β-Si3N4 (0001) with 6.0 NH2 and 6.0 NH per square nanometre, in which 6.0 NH2 per square nanometre have been exchanged for F, one impact of a neutral 25 eV Ar atom, incident along the surface normal, on a trajectory passing 0.14 Å from the H atom 0.7 Å above the top and 0.53 Å from the N atom 0.2 Å below the top, substrate at 0 K, at the moment of maximum force on the projectile by RPBE on r²SCAN geometries (remark: not checked against measurements; one trajectory, not a mean) -> potential energy V (zero for the slab at rest with the projectile far away) 12.11 eV
clean Si(100)-p(2×2) (buckled dimers) + 13.5 F/nm², one impact of a neutral 15 eV Ar atom, incident along the normal, aimed at a point 0.1 Å from the highest atom, which is F, on a line that passes 0.10 Å from F 1.0 Å above the top and 1.01 Å from Si 0.2 Å below the top, slab at 0 K, at the moment of the greatest force on the projectile by PBEsol on r²SCAN geometries (remark: not checked against measurements; one trajectory, not a mean) -> potential energy V (zero for the slab at rest with the projectile far away) 5.58 eV
α-quartz SiO2(0001) (9.7 geminal silanols per nm²) with 9.7 OH per nm² replaced by F, one impact of a neutral 50 eV Ar atom, incident at 0° to the surface normal, trajectory 1.19 Å from F (height 1.3 Å above the top) and 1.39 Å from a top-level Si, 0 K slab, snapshot at peak projectile force by r2SCAN meta-GGA (remark: not checked against measurements; one trajectory, not a mean) -> potential energy V (zero for the slab at rest with the projectile far away) 23.64 eV